Computed values

Q: What does PBEsol give for VAl3 (I4/mmm) (D022 structure, in tension along [001], other stresses relaxed) (remark: not checked against measurements; in r2SCAN an instability sets in before the peak)?
A: The critical engineering strain ε_c at peak tensile stress is 25 %.

Task: estimate the ωB97X-D3(BJ) result for the bimolecular gas-phase exchange SnH3(CH3) + BH3 → SnH4 + BH2CH3.
Answer: r_B–C (new bond in product 2) 1.56 Å, Mayer bond order (MBO) of the newly formed B–C bond in the second product 1.16 and q(B) (Hirshfeld, second product) 0.18 e

Q: What does RPBE//r2SCAN+rVV10 give for the etch reaction MgF2(s) + 2 CH3COOH(g) → Mg(CH3COO)2(g) + 2 HF(g) of bulk MgF2 (P42/mnm) (remark: only r2SCAN+rVV10 has a lab check's verdict)?
A: The overall reaction energy per removed atom is 2.40 eV.

Q: What does r2SCAN+rVV10 give for the removal of one surface atom as Mo(g) on Mo(211) + 6.2 N/nm² (adsorbed on the bare surface) (0.97 nm² surface cell) (remark: not checked against measurements; an upper bound; its electronic state is in doubt; r2SCAN+rVV10's magnetism here may be an artefact)?
A: The minimum removal energy over the sites sampled, any ligands coming from the surface is 6.50 eV.

Q: What does rev-vdW-DF2 give for an ordered monolayer of the amine C12H27N (R-NH2 → RNH2*, R = dodecyl) on pristine Ta-terminated θ-TaN (0001) surface (5.38 × 10¹⁴ molecules/cm², 2 per cell)?
A: The no. of gauche bonds in tails is 0 per cell, the mean molecule–substrate bond count is 1 per molecule and the average distance from the adsorbate's N to the surface Ta atoms it is bonded to is 2.35 Å.

Q: What does BEEF-vdW on rev-vdW-DF2 geometries give for an ordered monolayer of the thiol C6H5F9S (R-SH → RS* + ½ H2, R = 1H,1H,2H,2H-perfluorohexyl) on Ru(0001) (clean surface) (2.27 × 10¹⁴ molecules/cm², 1 per cell) (remark: this kind of calculation missed its lab check; such changes were mostly too negative)?
A: The work function difference (coated minus uncoated) is -0.96 eV.

Task: estimate the HSE06 on r2SCAN geometries result for a Ga atom (bonded to 5 O; 3.19 Å from the defect) at an O vacancy (charge +2; the missing O was bonded to 4 Ga; nearest metals Ga at 2.0 Å, Ga at 2.1 Å, Ga at 2.5 Å, Ga at 2.7 Å and Ga at 3.1 Å) in a-Ga2O3 (remark: such values missed their lab check; a learned potential made the glass).
Answer: quadrupole interaction constant C_Q of the ⁷¹Ga nucleus -12.6 MHz

Task: estimate the harmonic transition-state theory on RPBE//rev-vdW-DF2 result for the decomposition of surface-bound CH4 to surface-bound CH3 and hydrogen adatom on Ir(100).
Answer: log10 of the backward rate constant in site⁻¹ s⁻¹ at 300 °C and unit coverages 8.3 and log10 of the reaction probability per gas-surface collision at 300 °C -7.4

Q: What does DD-r2SCAN give for Hf on Al's site next to Zr on Al's site in α-Al2O3 (R-3c) (in its lowest form at each charge) (remark: its two charges lie on unlike sites or axes; not checked against measurements)?
A: The (0/−) defect level above the top of the valence band is 8.02 eV, the pressure coefficient of the energy separation from the VBM up to the (0/-1) level is 21 meV/GPa and the linear pressure coefficient of E_CBM − ε(0/-1) is 29 meV/GPa.

Task: estimate the HISS result for molybdenum substituting for zinc (Mo_Zn) in zincite (zinc oxide) (spin state with total moment 1 μB for defect charge +3 and 2 μB for defect charge +2) (remark: this method missed its lab check).
Answer: (3+/2+) defect level above the top of the valence band 1.33 eV and (3+/2+) defect level below the bottom of the conduction band 2.14 eV

Q: What does ωB97M-V/C-PCM//B3LYP-D4 give for GeH(GeH3)2-GeH3 + H2O + H3O⁺ in water, Ge-Ge bond cleavage by acid hydrolysis (cluster model of germanium) (with 3 extra explicit water molecules and 1 M etchant, via a direct route with no adduct, other than the lowest route identified) (remark: this method missed its lab check; ωB97M-V's barriers for Ge and SiGe are far above those from measured etch rates)?
A: The Gibbs free energy of activation ΔG‡ at 25 °C for the greatest climb from the reactants or any previously reached minimum is 211.4 kJ mol⁻¹.

Q: What does HSE06-D3(BJ)//r2SCAN+rVV10 give for the reaction Al(CH3COO)* + F* + CH3COOH(g) → Al(CH3COO)2* + HF(g) at a top Al atom (originally bonded to 6 F) on alpha-AlF3 (01-12), 6-fold coordinated site (1.92 nm² surface cell) (remark: not checked against measurements; a state may be metastable)?
A: The reaction energy of the ligand's uptake is -0.34 eV.

Task: estimate the HSE06 result for F on O's site next to Y on Zr's site in HfZrO4 (Pc) (polar orthorhombic phase, Hf and Zr in alternate (001) planes, charge +1, spin 1/2, on the O site with 1 Hf and 2 Zr at a mean 2.11 Å, about C1 symmetry, nucleus: Hf with 7 O at 2.04 to 2.22 Å, 2.17 Å from the atom with the most spin) (remark: a lower, rearranged state exists; the isotropic part lacks core polarization).
Answer: Hf-177 isotropic HFCC -20.4 MHz and axial part (A∥ − A_iso)/2 of the ¹⁷⁷Hf hyperfine tensor -0.72 MHz

Q: What does transition-state theory on r2SCAN+rVV10 give for the reaction Hf-N + HCl → Hf-Cl + H-N of one molecule with one Hf-N bond in Hf2Si2O5N2 (amorphous) (one site chosen for a low TS energy: bond length 2.12 Å, Hf under attack bound to 3 O and 2 N, departing N bound to 1 Si and 2 Hf at 99° and 135° from the bond) (remark: not checked against measurements; a learned potential made the glass; may be several orders of magnitude too high; the search is unsure in glasses with a metal; the attacked bond doesn't fully break; no tunnelling or back reaction)?
A: The intrinsic rate constant at 25 °C with the molecule in place at the bond (log10 of the value in s⁻¹) is 6.3 and the log10 per-bond rate (s⁻¹, equilibrated with 1 bar of gas, 25 °C) is -6.3.

Task: estimate the HSE06 result for interstitial Ar in GaAl7N8 (Cm) (an ordered alloy) (remark: the guest may have taken a host atom's site; this charge state isn't settled).
Answer: nearest-neighbor Ar-Al distance (charge state +3) 2.43 Å

Task: estimate the r2SCAN with semicore states result for an O atom (bonded to 2 Ga and 1 Zn at 1.82 to 2.05 Å) in a-GaZnO (Ga:Zn = 2:1) (non-defective cell, melt-quench realization 6) (remark: such values missed their lab check; a learned potential made the glass).
Answer: C_Q(¹⁷O) -4.93 MHz